DFT results

(100) face of MgO with no adsorbed species, one impact of a neutral 35 eV Ar atom, normal incidence, aimed 0.1 Å from the highest atom (O), path passing 0.09 Å from O at the top and 0.10 Å from Mg 2.1 Å below the top, slab at 0 K, depth below the host's highest atom (negative above); r²SCAN molecular dynamics (remark: one trajectory, not a mean); distance of the incident particle from the nearest target atom 48.2 fs into the simulation 2.25 Å; distance of the incident particle from the nearest target atom 78.8 fs into the simulation 2.50 Å; distance of the incident particle from the nearest target atom 99.1 fs into the simulation 2.41 Å; distance of the incident particle from the nearest target atom 116.6 fs into the simulation 2.39 Å; distance of the incident particle from the nearest target atom 142.9 fs into the simulation 3.45 Å; distance of the incident particle from the nearest target atom 155.7 fs into the simulation 4.13 Å
NH2- and NH-terminated a-Si3N4 (rearranged structure), one impact of a neutral 25 eV He atom, perpendicular impact on a slab at 0 K, lateral offsets of 1.12 Å from N lying 4.2 Å below the uppermost host atom and 0.41 Å from Si lying 5.2 Å below it, depth negative above that atom; r²SCAN molecular dynamics (remark: the pseudopotentials make the closest collision's repulsion too low; one trajectory, not a mean; a learned potential made the glass); distance of the incident particle from the nearest target atom 0.4 fs into the simulation 2.84 Å; distance of the incident particle from the nearest target atom 2.2 fs into the simulation 2.46 Å; distance of the incident particle from the nearest target atom 4.1 fs into the simulation 2.20 Å; distance of the incident particle from the nearest target atom 6 fs into the simulation 2.12 Å; distance of the incident particle from the nearest target atom 7.9 fs into the simulation 2.24 Å; distance of the incident particle from the nearest target atom 9.8 fs into the simulation 2.12 Å
Si(100)-(2×1), with one H on each dimer atom, after adding 5.1 HCl per nm², one impact of a neutral 25 eV Ar atom, normal incidence, aimed 0.1 Å from the highest Si atom, on a line passing 1.65 Å from an Cl 1.1 Å above the top and 0.10 Å from an Si at the top, slab at 0 K, depths below the host's highest atom, negative above it; r²SCAN molecular dynamics (remark: one trajectory, not a mean); distance of the incident particle from the nearest target atom 1.2 fs into the simulation 3.66 Å; distance of the incident particle from the nearest target atom 7.1 fs into the simulation 3.10 Å; distance of the incident particle from the nearest target atom 13 fs into the simulation 2.58 Å; distance of the incident particle from the nearest target atom 19 fs into the simulation 2.19 Å; distance of the incident particle from the nearest target atom 26.9 fs into the simulation 1.78 Å; distance of the incident particle from the nearest target atom 31.5 fs into the simulation 1.62 Å
(100) face of TiN with no adsorbed species, one impact of a neutral 35 eV Ar atom, 0° incidence (along the surface normal), flight line 1.08 Å from N at the top and 1.12 Å from Ti 0.2 Å beneath the top, slab temperature 0 K, depth = distance below the highest host atom, negative if above; r²SCAN molecular dynamics (remark: one trajectory, not a mean); distance of the incident particle from the nearest target atom 1 fs into the simulation 4.07 Å; distance of the incident particle from the nearest target atom 6 fs into the simulation 3.44 Å; distance of the incident particle from the nearest target atom 11 fs into the simulation 2.84 Å; distance of the incident particle from the nearest target atom 16 fs into the simulation 2.27 Å; distance of the incident particle from the nearest target atom 21.4 fs into the simulation 1.83 Å; distance of the incident particle from the nearest target atom 26.6 fs into the simulation 1.60 Å
bare amorphous Al2O3, one impact of a neutral 50 eV Ar atom, incident along the normal, on a line that passes 0.83 Å from O 1.5 Å below the top and 1.21 Å from Al 1.9 Å below the top, slab at 0 K, depths below the host's highest atom, negative above it; r²SCAN molecular dynamics (remark: one trajectory, not a mean; a learned potential made the glass); distance of the incident particle from the nearest target atom 0.8 fs into the simulation 3.33 Å; distance of the incident particle from the nearest target atom 5 fs into the simulation 2.71 Å; distance of the incident particle from the nearest target atom 9.2 fs into the simulation 2.12 Å; distance of the incident particle from the nearest target atom 13.5 fs into the simulation 1.65 Å; distance of the incident particle from the nearest target atom 17.1 fs into the simulation 1.55 Å; distance of the incident particle from the nearest target atom 19.1 fs into the simulation 1.64 Å
bare W(100), one impact of a neutral 8 eV He atom, incident along the normal, on a line that passes 1.29 Å from W at the top and 1.64 Å from W at the top, slab at 0 K, depths below the host's highest atom, negative above it; r²SCAN molecular dynamics (remark: one trajectory, not a mean); distance of the incident particle from the nearest target atom 26.4 fs into the simulation 1.79 Å; distance of the incident particle from the nearest target atom 31 fs into the simulation 1.81 Å; distance of the incident particle from the nearest target atom 35.5 fs into the simulation 1.46 Å; distance of the incident particle from the nearest target atom 39.9 fs into the simulation 1.78 Å; distance of the incident particle from the nearest target atom 43.6 fs into the simulation 2.32 Å; distance of the incident particle from the nearest target atom 50.6 fs into the simulation 3.51 Å
fluorinated monoclinic HfO2(-111), with 18.3 F per nm², after adding 3.1 HF per nm², one impact of a neutral 25 eV Ar atom, normal incidence, aimed 0.1 Å from the highest Hf atom, on a line passing 0.82 Å from an F 1.7 Å above the top and 0.10 Å from an Hf at the top, slab at 0 K, depths below the host's highest atom, negative above it; r²SCAN molecular dynamics (remark: one trajectory, not a mean); distance of the incident particle from the nearest target atom 53 fs into the simulation 2.17 Å; distance of the incident particle from the nearest target atom 64.9 fs into the simulation 2.57 Å; distance of the incident particle from the nearest target atom 76.9 fs into the simulation 3.05 Å; distance of the incident particle from the nearest target atom 88.9 fs into the simulation 3.49 Å